First-principles data

At the RPBE//r²SCAN+rVV10 level, the reaction O-ZnCl* + H → O-Zn* + HCl (ligand's removal by a hydrogen atom; following O-H* + ZnCl2 → O-ZnCl* + HCl; the grafted Zn is bonded to one O and one OH of the surface) on α-cristobalite SiO2(101) with 4.9 single silanols per nm² (1.63 nm² cell) (remark: not checked against measurements) shows an activation energy from the adsorbed state of 0.24 eV, an ETS relative to separated reactants of 0.26 eV, a reverse activation barrier measured from the adsorbed final state of 0.61 eV and an overall energy barrier including desorption (largest rise from any state to a later one) of 0.26 eV.

According to HSE06-D3(BJ)//r²SCAN+rVV10 with a ωB97M-V cluster correction, the reaction Si-H* + VOCl3 → Si-VOCl2* + HCl (ligand exchange on a hydrogen-ended surface) on Si(100)-2×1 with both atoms of every dimer capped by a single H (slab model with a 1.18 nm² lateral cell) (remark: not checked against measurements) has an activation energy from the adsorbed state of 1.42 eV, an ETS relative to separated reactants of 0.93 eV and a reverse activation barrier measured from the adsorbed final state of 0.35 eV.

According to DD-r²SCAN + one-dimensional multiphonon theory with HSE06 coupling, a complex of a substitutional C impurity at the O site and a substitutional Si impurity at the Hf site in baddeleyite-type hafnia (4-coordinate O site, mean O–Hf bond length 2.20 Å, spin-only moments 0 μB (charge 0) and 1 μB (charge -1)) (remark: it has rearranged away from the named sites; one charge is never the lowest (negative U); a lower electronic state was found; one vibration describes it poorly; the carrier changes its orbital on the way; from an extrapolated curve; near or past the s-wave limit, so it only shows fast capture; such values missed their lab check badly, and real capture can be far faster) has an electron trapping cross-section at 300 K, direct multiphonon mechanism, trap charge 0 before capture of 3.3e-14 cm².

At the r²SCAN+rVV10 level, a single Au adatom on graphene under 1.5% of biaxial tension shows a nearest-neighbor C distance at the saddle point of the minimum-barrier hop of 2.47 Å, a zTS − z_top(clean) for the lowest-barrier hop of 2.44 Å, a Bader charge at the saddle point of the lowest-barrier hop of -0.06 e and an absolute Hirshfeld spin moment of the adatom at the saddle point of the easiest hop of 0.80 Bohr magnetons.

At the r²SCAN on HSE06 geometries level, a complex of a substitutional F impurity at the O site and a substitutional Nb impurity at the Zr site in monoclinic zirconium dioxide (space group P2_1/c) (charge +1, spin 1/2, on the O site with 3 Zr at a mean 2.09 Å, about C1 symmetry, nucleus: F with 2 Zr at 2.15 to 2.28 Å and 1 Nb at 2.23 Å, part of the defect, 2.23 Å from the atom with the most spin) shows a ∫(ρ↑ − ρ↓) dV over the atom's Voronoi cell of 0.034 electrons.

According to rev-vdW-DF2, I(ads) on Ir(111) with an existing CH2CHCH2 coverage of 2.9 nm⁻² (slab area 1.03 × 10⁻¹⁴ cm² per cell) has a net Bader charge of the adsorbate of -0.06 e, an adsorption-induced work function shift Δφ of 0.04 eV and a largest harmonic frequency of the adsorbed species of 108 1/cm.

At the optB86b-vdW on r²SCAN geometries level, Sb diffusing by the vacancy mechanism in hexagonal TaSi2 (tantalum disilicide) (space group P6_222) (Si-site substitutional–vacancy pair, vacancy also on the Si site) (remark: not checked against measurements) shows an Eb(solute–vacancy), with Eb > 0 for attraction of 0.69 eV.

According to r2SCAN, an O atom (bonded to 4 Zn; 3.00 Å from the defect) at an O vacancy holding one H (charge +1; as H on metal; the missing O was bonded to 4 Zn; nearest metals Zn at 1.9 Å, Zn at 1.9 Å, Zn at 2.1 Å, Zn at 2.6 Å and Zn at 3.2 Å) in a-InZnO (In:Zn = 1:5) (remark: such values missed their lab check; a learned potential made the glass) has a ¹⁷O quadrupole coupling constant (C_Q) of 1.65 MHz and an asymmetry parameter of the nuclear quadrupole interaction of 0.40.